DFT results

We ran DFT (r2SCAN) on an In atom (bonded to 6 O; 3.95 Å from the defect) at an O vacancy holding one H (charge -1; as H on metal; the missing O was bonded to 1 In, 1 Ga and 1 Zn; nearest metals Ga at 1.6 Å, In at 1.9 Å, Zn at 1.9 Å, Ga at 3.2 Å and In at 3.5 Å) in a-InGaZnO₄ obtained at a quenching rate of 3 K ps⁻¹ (remark: such values missed their lab check, which had only other elements; a learned potential made the glass; metals trap two of the electrons, and in HSE06 such forms are almost never as stable as charge +1; includes a lasting rearrangement of the glass; the sign means little, as η is near 1) and found that its ¹¹⁵In quadrupolar coupling constant C_Q is 111 MHz and its asymmetry parameter of the nuclear quadrupole interaction is 0.98.
When an In atom (bonded to 6 O; 2.94 Å from the defect) at interstitial H (charge -1; as a hydroxyl; nearest metals Zn at 2.4 Å, In at 2.6 Å, In at 2.7 Å, Zn at 2.8 Å and In at 2.9 Å) in amorphous In-Zn-O with In:Zn = 2:1 is calculated with HSE06 on r²SCAN geometries (remark: such values missed their lab check, which had only other elements; a learned potential made the glass; it may ionize in a larger cell; metals trap two of the electrons, and in HSE06 such forms are almost never as stable as charge +1; includes a lasting rearrangement of the glass), the ¹¹⁵In quadrupolar coupling constant C_Q is -268 MHz.
When an In atom (bonded to 6 O; 2.67 Å from the defect) at interstitial H (charge -1; as a hydroxyl; nearest metals Ga at 2.5 Å, In at 2.7 Å, In at 2.9 Å, In at 2.9 Å and In at 3.0 Å) in amorphous In-Ga-Zn-O (In:Ga:Zn = 3:2:1) is calculated with LAK on r²SCAN geometries (remark: such values missed their lab check, which had only other elements; a learned potential made the glass; it may ionize in a larger cell; metals trap two of the electrons, and in HSE06 such forms are almost never as stable as charge +1; includes a lasting rearrangement of the glass), the ¹¹⁵In quadrupolar coupling constant C_Q is 44 MHz.
When an In atom (bonded to 5 O; 3.75 Å from the defect) at interstitial H (charge +1; as a hydroxyl; nearest metals In at 2.6 Å, In at 2.7 Å, In at 2.8 Å, In at 2.9 Å and In at 3.1 Å) in amorphous In-Zn-O with In:Zn = 5:1 is calculated with LAK on r²SCAN geometries (remark: such values missed their lab check, which had only other elements; a learned potential made the glass), the ¹¹⁵In quadrupolar coupling constant C_Q is 210 MHz.
We ran DFT (r2SCAN) on an In atom (bonded to 6 O; 3.97 Å from the defect) at interstitial H (charge -1; as H on metal; nearest metals Zn at 1.7 Å, Zn at 1.9 Å, In at 2.3 Å, Zn at 2.5 Å and Zn at 3.1 Å) in amorphous In-Ga-Zn-O (In:Ga:Zn = 5:1:6) (remark: such values missed their lab check, which had only other elements; a learned potential made the glass; usually not the lowest form at this charge; includes a lasting rearrangement of the glass) and found that its ¹¹⁵In quadrupolar coupling constant C_Q is 153 MHz and its asymmetry parameter of the nuclear quadrupole interaction is 0.40.
We ran r²SCAN with semicore states on an In atom (bonded to 5 O at 2.07 to 2.23 Å) (the lower in coupling of 2 such) in amorphous In-Ga-Zn oxide (In:Ga:Zn = 2:3:1) (defect-free, quenched sample 4) (remark: such values missed their lab check, which had only other elements; a learned potential made the glass; the sign means little, as η is near 1) and found that its ¹¹⁵In quadrupolar coupling constant C_Q is 221 MHz.
We ran HSE06 on r²SCAN geometries on an In atom (bonded to 6 O; 2.36 Å from the defect) at interstitial H (charge -1; as a hydroxyl; nearest metals In at 2.3 Å, In at 2.4 Å, In at 2.7 Å, In at 2.9 Å and In at 2.9 Å) in amorphous In-Ga-O with In:Ga = 3:1 (remark: such values missed their lab check, which had only other elements; a learned potential made the glass; metals trap two of the electrons, and in HSE06 such forms are almost never as stable as charge +1; the sign means little, as η is near 1) and found that its ¹¹⁵In quadrupolar coupling constant C_Q is 146 MHz.
When an In atom (bonded to 6 O at 2.08 to 2.35 Å) in amorphous In-Ga-Zn-O (In:Ga:Zn = 3:1:1) (defect-free, melt-quenched sample 7) is calculated with LAK on r²SCAN geometries (remark: such values missed their lab check, which had only other elements; a learned potential made the glass), the ¹¹⁵In quadrupolar coupling constant C_Q is 143 MHz.